Calculated properties

Formula & Space group & System & Theory & Remark & Defect formation energy [eV] \\
\hline
intermetallic MoSn$_{2}$ & I4/mcm, No. 140 & neutral Mo vacancy, 24-atom cell, Mo-rich & MS-B86bl & doubtful: it includes the strain energy of another functional's geometry & 0.96 \\
ordered Cd$_{0.625}$Hg$_{0.25}$Zn$_{0.125}$S & P1, No. 1 & neutral Hg on the Cd site (site 3 of 5), 32-atom cell, from the pure elements & r2SCAN & - & 1.22 \\
PtSe$_{2}$Te$_{2}$Zr & P3m1, No. 156 & neutral Se vacancy (site 3 of 4), 36-atom cell, from the pure elements & HSE06 & doubtful: it includes the strain energy of another functional's geometry & 3.35 \\
intermetallic VRh$_{7}$ & Fm$\bar{3}$m, No. 225 & neutral Rh vacancy (next to 10 Rh and 2 V), 32-atom cell, Rh-rich & rVV10 & doubtful: it includes the strain energy of another functional's geometry & 1.66 \\
Cl$_{3}$H$_{2}$ILa$_{2}$ & P3m1, No. 156 & neutral interstitial F atom, 32-atom cell, from the pure elements & SevenNet-l3i5+D3(BJ) (machine-learned potential) & - & -3.07 \\
strontium rhodium germanide (Sr$_{2}$Rh$_{5}$Ge$_{4}$) & Fmmm, No. 69 & neutral Ge vacancy, 33-atom cell, from the pure elements & PBEsol & - & 2.76 \\
ordered Cd$_{0.5}$Zn$_{0.5}$Se$_{0.25}$Te$_{0.75}$ & Pm, No. 6 & neutral Cd on the Zn site (next to 1 Se and 3 Te), 32-atom cell, from the pure elements & BEEF-vdW & doubtful: it includes the strain energy of another functional's geometry & 0.33 \\
potassium scandium tantalum oxide (K$_{3}$ScTa$_{2}$O$_{9}$) & P$\bar{3}$m1, No. 164 & neutral O vacancy (next to 2 Ta), 30-atom cell, from the pure elements & SevenNet-0 (machine-learned potential) & - & -0.48 \\
C$_{3}$Hf$_{4}$N$_{2}$Ta & Cm, No. 8 & neutral N vacancy (next to 4 Hf and 2 Ta), 30-atom cell, from the pure elements & r2SCAN & doubtful & 3.03 \\
Pb$_{7}$S$_{3}$Se$_{4}$ & C2/m, No. 12 & neutral S vacancy (site 2 of 2), 28-atom cell, from the pure elements & PBEsol & doubtful: it relaxed to a cell whose proportions differ from the given one's by over 8% & 2.15 \\
C$_{3}$Hf$_{5}$N$_{3}$Zr & P3m1, No. 156 & neutral interstitial H atom, 36-atom cell, from the pure elements & TM & doubtful: it includes the strain energy of another functional's geometry & 1.13 \\
CFe$_{2}$Si$_{2}$Y$_{2}$ & C2/m, No. 12 & neutral Y on the Fe site, 28-atom cell, from the pure elements & PET-OMat-S (machine-learned potential) & - & 4.07 \\